First-principles data

Crystal & Symmetry & Case & Method & Remark & Result & experiment \\
\hline
cubic silver(I) phosphate & - & - & r²SCANh & - & theoretical electronic band gap 1.47 eV & - \\
CdZnSi2As4 & I-4 & - & r²SCAN & - & volume per atom 22.7 Å3/atom & - \\
SrCo7F16 & Fm-3m & - & HSE & - & theoretical electronic band gap 5.30 eV & - \\
ZrRhSb (210) & Pnma & - & r²SCAN & - & work function Φ 4.19 eV & - \\
NdCu2Si2 & I4/mmm & - & r²SCAN & - & bulk modulus B0 120 GPa & - \\
MgNiIr5CdB2 & P2/m & - & r²SCAN & - & volume per atom 13.0 Å3/atom & - \\
AgZn3AlTeS4 & P1 & - & r²SCAN & - & heat of formation -0.83 eV/atom & - \\
Pa2AlC (10-10) & P63/mmc & - & r²SCAN & - & work function Φ 2.93 eV & - \\
TaFeRuAl & F-43m & - & TASK & - & theoretical difference between the minimum direct gap and the fundamental gap with the TASK functional 0.04 eV & - \\
Zr5Ge3Te & Pc & no spin & r²SCAN & - & heat of formation -0.91 eV/atom & - \\
IrSiTe & Fdd2 & - & r²SCAN+rVV10 & - & net spin moment 0.00 Bohr magnetons per atom & - \\
CdP2H & P21/c & - & r²SCAN & - & modulus of rigidity (G) 22 GPa; E-modulus 56 GPa & - \\
CsSnF3 (cesium trifluorostannate) & R3m & - & r²SCAN & - & density 4.49 g/cm³; ΔE vs. competing phases 57 meV/atom; cohesive energy of the solid 3.97 eV/atom & - \\
Sc2NiBi2 & R3m & - & HSE06+D3 & - & volume per atom 21.6 Å3/atom & - \\
TlBi15O8F32 & P1 & - & HSE & - & theoretical electronic band gap 4.38 eV & - \\
HgPdO2 & C2/m & - & r²SCAN+rVV10 & - & density 9.92 g/cm³; ΔE vs. competing phases 50 meV/atom; cohesive energy of the solid 3.20 eV/atom & - \\
Y4PoTe5 & Cm & - & HSE & - & theoretical Eg (direct) 1.73 eV; theoretical E_gap with SO coupling 0.58 eV & - \\
Be2BPN4 & Pc & - & r²SCAN & - & heat of formation -1.19 eV/atom & - \\
CaCu3O4 (211) & Pm-3n & - & r²SCAN+U+rVV10 & - & surface energy per unit area 1.47 J/m² & - \\
rhombohedral praseodymium orthoaluminate & - & ion: H, by: interstitial, directions: 3 & r²SCAN (on a learned potential's structures, which DFT didn't relax again where its forces were small, with any size correction from that potential's own relaxations) & - & 3D percolation barrier for interstitial H migration 0.38 eV & - \\
ZnO (zinc(II) oxide) & Immm & - & r²SCAN & - & electronic dielectric permittivity εel (r2SCAN meta-GGA) 4.59 & ZnO (P63mc): electronic permittivity 3.72 \\
Ga2SnBi2 & I4/mmm & - & r²SCAN+rVV10 & - & heat of formation 0.18 eV/atom & - \\
ZnSn(BO3)2 (0001) & R-3 & - & r²SCAN+rVV10 & about 1.6 eV more on a face of like energy & VBM depth below vacuum (semi-local functional) 6.79 eV; semilocal electron affinity χ = E_vac − EC 2.85 eV & - \\
Ac5Ni6Rh4B10C5 & I4/mmm & - & r²SCAN & - & volume per atom 12.8 Å3/atom & - \\
Sc2Ti3B2C4 & P63/mmc & - & r²SCAN & - & volume per atom 10.6 Å3/atom & - \\
Sc2Hf6Ga3C4Br & P-6m2 & - & r²SCAN & - & volume per atom 16.3 Å3/atom & - \\
Os2TaSi & Fm-3m & - & r²SCAN & - & volume per atom 14.5 Å3/atom & - \\
Y2C2Te (112) & Cmcm & - & r²SCAN+rVV10 & - & surface energy per unit area 1.12 J/m² & - \\
NbAs2 & C2/m & - & r²SCAN & - & density 7.38 g/cm³; ΔE vs. competing phases -80 meV/atom; cohesive energy of the solid 4.67 eV/atom; total density of states (TDOS) at EF 0.07 per eV per atom & density 7.41 g/cm³ (monoclinic) \\
KHg4InGa4Se6S6 & P1 & - & r²SCAN & - & theoretical Eg (direct) 1.45 eV & - \\
SrLaMgSbO6 & P21 & - & r²SCAN & - & bulk modulus B0 141 GPa & - \\
Ta19O20 & Cmmm & - & r²SCAN & - & volume per atom 12.4 Å3/atom & - \\